ScHfP2 (R-3m) / N12 / calculated band gap: 0.00 eV
magnesium scandium oxide (Mg2Sc6O) (Fm-3m) / rev-vdW-DF2 / density of states within about 0.2 eV of the Fermi energy: 1.080 states/eV per atom
potassium actinium bismuth sulfide (K2AcBiS4) (P2/m), on the lattice of K2AcBiSe4 / PBEsol / calculated minimum direct band gap: 1.958 eV
Co2Ni3Cu2Al7 intermetallic (Amm2), -2% biaxial strain in the (010) plane / MACE-MPA-0 (machine-learned potential) / energy difference ΔE with respect to the unstrained lattice: 10.77 meV atom⁻¹ / average in-plane stress (σ_xx + σ_yy)/2 (tensile > 0): -7.466 GPa
CdPb3Zn4Se8 (P3m1), on the lattice of CdHg3Zn4Se8 / CAM-B3LYP+SOC / calculated band gap: 3.15 eV
YCu2Sb (P63/mmc) / PET-OMat-S (machine-learned potential) / bulk modulus K: 83 GPa
titanium cobalt nickel germanide (Ti4CoNi3Ge4) (I-42m) / r2SCAN / density of states within about 0.4 eV of the Fermi energy: 0.592 states/eV per atom
C10H6As4O4 (Fmmm), +1.2% biaxial strain in the (001) plane / rVV10 / volume: 15.2 Å³ per atom
ordered Ba0.75Ca0.25Te (P4/mmm) / PBEsol / elastic constant C13: 9.85 GPa / elastic constant C33: 81.62 GPa / elastic constant C44: 11.79 GPa / ν_VRH: 0.265 / longitudinal acoustic velocity (polycrystalline average): 3.401 km s⁻¹ / transverse acoustic velocity v_T in polycrystalline form: 1.923 km s⁻¹
Pb2HfO4 (I4/mmm) / BLYP / volume: 16.5 Å³ per atom
scandium antimonide (ScSb) (P4/mmm) / optB86b-vdW / density of states within about 0.2 eV of the Fermi energy: 1.336 states/eV per atom / average Fermi velocity: 2.942 10⁵ m/s
barium tantalum oxide (Ba4Ta2O9) (P63/m), +2.4% uniaxial strain along [1-100] / LC-ωPBE / calculated minimum direct band gap: 11.04 eV
Sc2CrCu9 intermetallic (P4/mmm) / PET-OMat-S (machine-learned potential) / heat of formation: 0.05 eV atom⁻¹
Sc2SbTe (R-3m) / MACE-MPA-0 (machine-learned potential) (remark: without LO-TO splitting) / highest phonon wavenumber at q = 0 (without LO–TO splitting): 184 cm^-1
cobalt platinum nickel silicide (CoPt2Ni3Si6) (P4mm), -0.5% uniaxial strain along [110] / r2SCAN / average transverse strain: 0.098 %
Sr3SiH2 (Cmcm) / PET-OMat-S (machine-learned potential) / shear modulus (VRH average): 19.59 GPa / Hill Young's modulus E_H: 48.08 GPa / ν_VRH: 0.227 / longitudinal acoustic velocity (polycrystalline average): 4.180 km s⁻¹ / transverse acoustic velocity v_T in polycrystalline form: 2.484 km s⁻¹ / Debye temperature from elastic constants: 278.1 K
BiPO4 (I41/amd) / PBEsol / photon energy at which the absorption coefficient reaches 10 μm⁻¹: 4.611 eV / R(589 nm): 13.68 % / refractive index at 589 nm: 2.174 / imaginary refractive index (589 nm): 0.000 / refractive index at 193 nm: 2.302 / imaginary refractive index (193 nm): 1.361
TaMoAsP (Imm2) / PET-OMAD-S (machine-learned potential) / heat of formation: -0.67 eV atom⁻¹
MnCu3 intermetallic (Pm-3m) / r2SCAN (remark: not the ground state) / calculated density: 8.181 g/cm³ / mean NN distance: 2.602 Å / lattice constant a: 3.680 Å / average distance from the Cu site to its 12 nearest neighbors: 2.602 Å
monoclinic CdSiO3, +2% uniaxial strain along [010], other dimensions held / PBEsol+D3 / average electron effective mass: 0.37 m_0
palladium germanide (Pd5Ge) (Cmme) / r2SCAN / density of states within about 0.4 eV of the Fermi energy: 0.740 states/eV per atom
Fr8Pd4SbP3 (Imm2) / EV93 / density of states within about 0.4 eV of the Fermi energy: 0.511 states/eV per atom
cadmium aluminum bromide (CdAlBr5) (Immm) / TM / heat of formation: -0.96 eV atom⁻¹
thallium bismuth sulfide (TlBiS2) (R3m) / DD-RSH-CAM / calculated band gap: 0.77 eV [experiment: TlBiS2 (R-3m): band gap = 0.4 eV]